With LAK, we obtain for CrB-type strontium monosilicide (crystal structure from r2SCAN, cell edges c, a, b in order of increasing length) a ballistic conductance per area (across the (111) plane) of 0.162 ×10¹⁵ S/m². With LAK, we obtain for LaAlSi2 (space group P-3m1) (geometry optimized at the r²SCAN level) a ballistic conductance per area (across the (0001) plane) of 0.123 ×10¹⁵ S/m², a ballistic conductance per area (across the (10-10) plane) of 0.365 ×10¹⁵ S/m², a ballistic conductance per area (across the (11-20) plane) of 0.374 ×10¹⁵ S/m² and a ballistic conductance per area (across the (10-11) plane) of 0.346 ×10¹⁵ S/m².